First-principles data

CoNiAs (space group P4/nmm) by r²SCAN -> N(E) within ~0.2 eV of E$_{F}$ 0.302 states/eV per atom
CsSe$_{3}$Cl (space group R3m) by AM05 -> lowest zone-center optical phonon frequency (negative if imaginary) -59.73 1/cm
BeCdSiO$_{4}$ (space group I-4) by HSE06 -> second-order elastic constant C$_{13}$ 90.85 GPa, second-order elastic constant C$_{33}$ 130.4 GPa, second-order elastic constant C$_{44}$ 69.68 GPa, VRH Poisson's ratio 0.291, longitudinal acoustic velocity (polycrystalline average) 6.728 km/s, polycrystalline transverse sound velocity 3.652 km/s
BaSeP$_{2}$O$_{8}$ (space group C2/m) by r²SCAN (remark: doubtful) -> orientationally averaged effective hole mass (harmonic average) 2.586 m_0
LuCuO$_{3}$ (space group R-3c), at the lattice parameters of LaCuO$_{3}$ by PBEsol+DMFT -> long-time d-shell moment in the paramagnet (maximum over sites) 0.155 Bohr magnetons, largest instantaneous d-shell magnetic moment 0.951 Bohr magnetons, quasiparticle mass renormalization 1.391
CaLaPt$_{2}$Si$_{4}$ (space group Amm2), at the lattice parameters of CaLaNi$_{2}$Si$_{4}$ by r²SCAN -> K$_{0}$ 176 GPa
CuAgF$_{2}$ (space group Pmma) by vdW-DF3-opt2 -> volume 12.5 Å3/atom
Cu$_{2}$SrSe$_{2}$ (space group P-3m1) by MACE-MPA-0+D3(BJ) (machine-learned potential) -> formation enthalpy -0.86 eV/atom
C$_{10}$HgMn$_{2}$O$_{10}$ (space group P-1), under an applied pressure of 3 GPa by r²SCAN -> calculated band gap E$_{g}$ 3.16 eV
ordered CdSe$_{0.25}$Te$_{0.25}$S$_{0.5}$ (space group Amm2), +0.8% biaxial strain parallel to (100) by PET-OMat-S+D3(BJ) (machine-learned potential) -> elastic strain energy 0.845 meV/atom, mean in-plane stress (negative in compression) 0.600 GPa
InAl$_{5}$P$_{6}$ (space group C222) by PET-MAD-S 1.6+D3(BJ) (machine-learned potential) -> volume 21.0 Å3/atom
Mg$_{3}$Hg$_{4}$Se$_{7}$ (space group R3m) by PBEsol -> lowest zone-center optical phonon frequency (negative if imaginary) 15.46 1/cm